Compound & Symmetry & Case & Method & Remark & Result \\
\hline
α-cristobalite SiO2(101) with 4.9 single silanols per nm² & - & band of the scissor of CH2 bonded to two C (mixed with the bend of CH bonded to two C and Ir; C-C stretch of CH bonded to two C and Ir; 5 modes per cell) at the reacting site after the step O-H* + Ir(EtCp)(cod) → O-Ir(cod)* + EtCpH (cod = 1,5-cyclooctadiene), 1.6 nm² cell & PBEsol & such values missed their lab check in r2SCAN+rVV10; another conformer than in r2SCAN+rVV10; the product may have lower forms & mean harmonic wavenumber weighted by IR intensity 1414 1/cm \\
gas-phase reaction MoCp2 + HOSiH2OSiH2OH → MoH(OSiH2OSiH2OH)Cp2 & - & second reactant: a molecular model of a pair of neighbouring silanols; surface modeled: silica & ωB97M-V//ωB97X-D3(BJ) & not checked against measurements & reaction free energy ΔG at 200 °C and 1 bar -17.5 kJ/mol; reaction free energy ΔG at 300 °C and 1 bar 4.8 kJ/mol; reaction free energy ΔG at 400 °C and 1 bar 27.0 kJ/mol \\
m-HfO$_2$ & - & pair made of an interstitial nitrogen atom and a titanium substitutional on hafnium, charge +2, C1 symmetry, local vibrational mode: the 2nd highest of 2, an asymmetric O-N-O stretch & r2SCAN & its lab check passed, but had no case like this & isotopic shift in harmonic frequency on replacing the defect's ¹⁴N with ¹⁵N -19.0 1/cm \\
hydrogen-terminated silicon (100)-(2×1) with singly capped dimer atoms, modified by adding 5.1 × 10¹⁴ cm⁻² of HF & - & recoil ejection of SiF3 from the surface, individual trajectory after a 5.412 eV surface-normal kick toward the vacuum on SiF$_3$ as a whole, linked to the slab by 1 Si–Si bond, its Si located 1.48 Å below the uppermost atom, 1.18 nm² cell at 0 K & r2SCAN molecular dynamics & - & potential energy change at 298.3 fs 4.14 eV; potential energy change at 430.3 fs 4.14 eV \\
In-Ga-O in the amorphous phase (In:Ga at. ratio 2:1) & - & O atom (bonded to 3 In; to 3 In and 1 Ga without the defect; 1.57 Å from the defect) at interstitial H (charge +1; as a hydroxyl; nearest metals In at 2.3 Å, In at 2.5 Å, In at 2.8 Å, In at 2.8 Å and In at 2.8 Å) & LAK on r2SCAN geometries & such values missed their lab check; a learned potential made the glass & oxygen-17 quadrupolar coupling C_Q 3.42 MHz \\
C & No. 227 & substitutional silver, net charge -1, S = 1 spin state, roughly trigonal (C_3v) & DD-PBE0 on HSE06 geometries & - & spin population summed over all Ag atoms 0.40 electrons; spin population summed over all C atoms 1.60 electrons \\
rutile TiO$_2$ & - & nickel substitutional on titanium, charge +1, spin 1/2, about C1 symmetry, nucleus: Ti with 6 O at 1.80 to 2.19 Å, 2.19 Å from the atom with the most spin & HSE06 & not checked against measurements; this charge is never the stable one; the ground state is unsure & ⁴⁷Ti QCC 32.9 MHz; asymmetry of the EFG tensor 0.39 \\
(Ca, Si) co-doped layered hexagonal Al$_{0.67}$Sc$_{0.33}$N with 8.33% Ca and 8.33% Si on the cation sites, layers held flat & - & σ = 0, single SQS configuration, Al$_{24}$Sc$_{16}$Si$_4$Ca$_4$N$_{48}$ & r2SCAN+rVV10 & not checked against measurements & lattice parameter a 3.503 Å; cell parameter c 4.296 Å \\
adsorbed layer of CH$_3$ on Al-terminated Ni$_2$Al$_3$(10-11) & - & 1.21 nm² of surface per periodic cell & rev-vdW-DF2 & - & work function of the adsorbate-covered surface at 8.3 per nm² 4.82 eV; mean net charge per adsorbate from Bader analysis, coverage 8.3 per nm² -0.70 e; work function of the adsorbate-covered surface at 9.1 per nm² 4.58 eV; mean net charge per adsorbate from Bader analysis, coverage 9.1 per nm² -0.71 e; work function of the adsorbate-covered surface at 9.9 per nm² 4.61 eV; mean net charge per adsorbate from Bader analysis, coverage 9.9 per nm² -0.71 e \\
interstitial H near the interface of ZrO2/SiO2 on Si(001) & - & 0.7 Å into the amorphous SiO2 from interface 2, the first interface of SiO2 with ZrO2, bonded to 1 O at charge +1, bonded to 2 Zr at charge -1, Fermi level at the VBM of Si, against H2 molecules & HSE06 & one site in one model; not checked against measurements & formation energy, charge state +1 -0.35 eV \\
α-Al2O3 & R-3c & Ga on Al's site next to a vacancy of O, net spin 0 μB at charge +2 and 1 μB at charge +1, in a metastable form at charge +1 & HISS & one charge is never the lowest (negative U); such values missed their lab check & vertical emission energy for radiative electron capture at charge state +2 3.65 eV; vertical photoionisation energy for electron release from charge state +1 6.86 eV; classical (Franck-Condon) emission energy for radiative hole capture at charge +1 2.58 eV; vertical photoionization energy for hole emission from charge state +2 5.80 eV \\
GaN & - & osmium substitutional on gallium, charge 0, spin 1/2, about Cs symmetry, nucleus: Ga with 4 N at 1.93 to 1.95 Å, 3.13 Å from the atom with the most spin, mean of 2 alike & r2SCAN on HSE06 geometries & the sign means little, as η is near 1 & C$_Q$(⁶⁹Ga) -6.15 MHz \\
OH-terminated 4H-SiC(0001) (one OH per surface Si atom) & - & band of the O-H stretch of weakly hydrogen-bonded OH bonded to Mo and Si (2 modes per cell) at the reacting site after the step O-H* + MoO2Cl2 → O-MoO2Cl* + HCl, cell covering 1.0 square nanometres & r2SCAN+rVV10 & an idealized termination; the product may have lower forms; rough for a hydrogen-bonded group & anharmonicity-corrected wavenumber (Morse model) 3391 1/cm \\
cubic In$_2$O$_3$ & - & pair made of a vacant oxygen site and a vacant indium site, at the In site with 6 O neighbors (average distance 2.19 Å), spin moment 1 μB in the +2 charge state and 0 μB in the +1 charge state & r2SCAN & one charge is never the lowest (negative U); a lower electronic state was found; such barriers missed their lab check, and real ones can be far lower & E$_b$,n (classical, CC diagram, q = +2 before capture) 0.03 eV; electron capture barrier from Marcus theory (initial charge state +2) 0.01 eV \\
non-crystalline In–Ga–Zn oxide with [In]:[Ga]:[Zn] = 1:2:1 & - & Ga atom (with a share of the trapped electrons; neighbours O at 1.90, 1.98 and 2.07 Å; nearest metal Zn at 2.58 Å; 1.57 Å from the defect) at an O vacancy holding one H (charge -1; as H on metal; the missing O was bonded to 1 In, 1 Ga and 1 Zn; nearest metals Ga at 1.6 Å, Zn at 1.7 Å, In at 2.5 Å, Zn at 3.2 Å and Ga at 3.2 Å) & HSE06 on r2SCAN geometries & such values missed their lab check; a learned potential made the glass; metals trap two of the electrons, and in HSE06 such forms are almost never as stable as charge +1 & ⁷¹Ga quadrupole coupling C_Q (eQV_zz/h) -34.5 MHz; asymmetry η$_Q$ of the quadrupole coupling tensor 0.60 \\
TaN & No. 189 & ε-phase, shear on the (01-10) plane in the [2-1-10] direction, all other stresses relaxed & r2SCAN & - & volumetric strain at a shear strain of 1.4% 0.0 %; volumetric strain at a shear strain of 3.5% 0.0 %; volumetric strain at a shear strain of 7% 0.1 %; volumetric strain at a shear strain of 10.5% 0.2 %; volumetric strain at a shear strain of 14% 0.3 %; volumetric strain at a shear strain of 17.5% 0.5 % \\